Computed values

Crystal & Symmetry & Case & Theory & Remark & Result \\
\hline
HfWO4 & Cmmm & (010) surface, 3.5 Å thick & DFT (PBEsol) & - & density of states N(E) averaged over approximately E_F ± 0.2 eV 0.464 states/eV per atom \\
NaTiWO4 & P3m1 & atomically thin sheet, 2-layer & r²SCAN+D3(BJ) & - & density of states N(E) averaged over approximately E_F ± 0.2 eV 0.394 states/eV per atom; spin polarization ratio near the Fermi energy 42.72 %; largest local spin magnetic moment μ_spin 0.408 μ_B \\
MoPtNi & Imm2 & (100) surface, 6.7 Å thick & RPBE & - & density of states N(E) averaged over approximately E_F ± 0.2 eV 1.093 states/eV per atom \\
MoRu & P-6m2 & (11-20) surface, 9.7 Å film & PW91 & - & density of states N(E) averaged over approximately E_F ± 0.2 eV 1.066 states/eV per atom \\
IrNi2Au & Pmmm & (110) surface, 8.7 Å thick & DFT (PBE) & - & density of states N(E) averaged over approximately E_F ± 0.2 eV 1.475 states/eV per atom; spin polarization ratio near the Fermi energy -22.56 %; largest local spin magnetic moment μ_spin 0.495 μ_B \\
W3SiGe5 & Fmm2 & - & r2SCAN meta-GGA & - & density of states N(E) averaged over approximately E_F ± 0.2 eV 0.191 states/eV per atom \\
SnGe & P6_3/mmc & (11-20) surface, 6.2 Å thick & DFT (PBE) & - & density of states N(E) averaged over approximately E_F ± 0.2 eV 0.643 states/eV per atom \\
TaSi2 & - & (0001)-cut slab, thickness ≈ 11 Å & DFT (PBE) & - & density of states N(E) averaged over approximately E_F ± 0.2 eV 0.734 states/eV per atom \\
PtNiZn2 & Pmmm & (110) surface, 10.7 Å thick & r2SCAN meta-GGA & - & density of states N(E) averaged over approximately E_F ± 0.2 eV 0.376 states/eV per atom \\
TiRuNiAl & P4mm & (110) surface, 6.4 Å thick & r2SCAN meta-GGA & - & density of states N(E) averaged over approximately E_F ± 0.2 eV 0.444 states/eV per atom \\
B2 ScRu & Pm-3m & (110) surface, 6.8 Å film & DFT (PBE) & - & density of states N(E) averaged over approximately E_F ± 0.2 eV 1.216 states/eV per atom \\
TiNbO4 & Cmmm & (100) surface, 6.6 Å thick & DFT-LDA & - & density of states N(E) averaged over approximately E_F ± 0.2 eV 0.465 states/eV per atom \\
RhCuAl2 & P4/mmm & - & DFT-LDA & - & density of states N(E) averaged over approximately E_F ± 0.2 eV 0.296 states/eV per atom; mean Fermi speed 7.190 10⁵ m/s \\
PdTaNbSe6 & Cm & sheet, 2 layers & rVV10 & - & density of states N(E) averaged over approximately E_F ± 0.2 eV 0.189 states/eV per atom \\
rock salt YBi & - & (001) surface, 15.8 Å thick & WC & - & density of states N(E) averaged over approximately E_F ± 0.2 eV 0.146 states/eV per atom \\
CsC8 & P6/mmm & - & DFT (PBEsol) & - & density of states N(E) averaged over approximately E_F ± 0.2 eV 0.223 states/eV per atom \\
NaHg & Cmcm & (001) surface, 10.7 Å film & r2SCAN meta-GGA & - & density of states N(E) averaged over approximately E_F ± 0.2 eV 0.382 states/eV per atom \\
δ′-Ti2N & - & (001) surface, 4.4 Å thick & BLYP & - & density of states N(E) averaged over approximately E_F ± 0.2 eV 0.613 states/eV per atom \\
Nb2WMo2 & R-3m & (10-11) surface, 11.3 Å film & DFT (PBE) & - & density of states N(E) averaged over approximately E_F ± 0.2 eV 0.771 states/eV per atom \\
FeCo4 & C2/m & (100) surface, 3.6 Å thick & DFT (PBEsol) & - & density of states N(E) averaged over approximately E_F ± 0.2 eV 1.121 states/eV per atom; spin polarization ratio near the Fermi energy -66.11 %; largest local spin magnetic moment μ_spin 2.643 μ_B \\
HfC & - & (001)-cut slab, ≈12 Å thick, Hf → Nb substitution at the outermost Hf sites & DFT (PBEsol) & - & density of states N(E) averaged over approximately E_F ± 0.2 eV 0.168 states/eV per atom \\
MoReS4 & Pmmn & sheet, 1 layer & PBE+D3(BJ) & - & density of states N(E) averaged over approximately E_F ± 0.2 eV 0.505 states/eV per atom \\
Ti4Al2CN & P-3m1 & - & r2SCAN meta-GGA & - & density of states N(E) averaged over approximately E_F ± 0.2 eV 0.440 states/eV per atom \\
η-AuSn4 & Ccce & (001) surface, 13.0 Å film & optB88-vdW & doubtful & density of states N(E) averaged over approximately E_F ± 0.2 eV 0.542 states/eV per atom \\
FeCo3 & P2/m & (100) surface, 8.4 Å thick & DFT (PBE) & - & density of states N(E) averaged over approximately E_F ± 0.2 eV 1.083 states/eV per atom; spin polarization ratio near the Fermi energy -67.18 %; largest local spin magnetic moment μ_spin 2.791 μ_B \\
YbSi & Cmcm & (001) surface, 7.7 Å film & r²SCAN+rVV10 & - & density of states N(E) averaged over approximately E_F ± 0.2 eV 0.541 states/eV per atom \\
Ti3CN2 & Immm & (001) surface, 9.0 Å thick & WC & - & density of states N(E) averaged over approximately E_F ± 0.2 eV 0.470 states/eV per atom \\
1T-PtSe2 & - & - & PBE+D3(BJ) & - & density of states N(E) averaged over approximately E_F ± 0.2 eV 0.246 states/eV per atom; mean Fermi speed 4.807 10⁵ m/s \\
BaPb3 & R-3m & (0001) surface, 22.9 Å thick & r2SCAN meta-GGA & - & density of states N(E) averaged over approximately E_F ± 0.2 eV 0.455 states/eV per atom \\
GaAl & Cm & (010) surface, 7.4 Å thick & DFT (PBEsol) & doubtful & density of states N(E) averaged over approximately E_F ± 0.2 eV 0.358 states/eV per atom \\
WGe2 & I4/mmm & (001) surface, 16.6 Å thick & DFT (PBE) & - & density of states N(E) averaged over approximately E_F ± 0.2 eV 0.651 states/eV per atom \\
CuCrF4 & Cmmm & (100) surface, 13.5 Å thick & DFT (PBEsol) & - & density of states N(E) averaged over approximately E_F ± 0.2 eV 0.483 states/eV per atom; spin polarization ratio near the Fermi energy 64.13 %; largest local spin magnetic moment μ_spin 3.409 μ_B \\